First-principles data

## Cs3CdCl5 in I4/mcm, No. 140, neutral missing Cl atom (VCl) (6-fold site), 36 atoms/cell
r2SCAN meta-GGA results
mean outward shift of the defect site's first shell of neighbours: -0.544 Å
largest shift of a host atom: 0.556 Å

## BaPd4B in Pnma, No. 62, neutral missing B atom (VB), 24 atoms/cell
r2SCAN meta-GGA results
mean outward shift of the defect site's first shell of neighbours: -0.005 Å
largest shift of a host atom: 0.136 Å